Simulation summary

| formula | symmetry | case | theory | result |
|---|---|---|---|---|
| CaIn2Se4 | Fddd | (110) surface | r2SCAN+rVV10 | surface energy 0.40 J/m2 |
| Ta2NbC3 | P6_3/mmc | - | r2SCAN | mean surface energy of the equilibrium shape 2.49 J/m²; share of the equilibrium shape on its main form of face 38 %; flatness of the equilibrium shape 1; elongation of the equilibrium shape 1.33; sphericity of the equilibrium shape 0.94; formation energy of a 5 nm particle -0.451 eV per atom |
| Ta2AuAl3(20-21) slab | P6_3/mmc | - | r2SCAN | surface energy 2.00 J/m2 |
| Cd2ZnTe2Se | Cmc2_1 | - | DD-RSH-CAM with spin-orbit coupling | calculated band gap 1.98 eV |